Simulation summary

LDA predicts that a (1 1 0)-oriented surface of Ti2CN (space group #123) (8.5 Å thick layer) has an electron work function of 3.73 eV.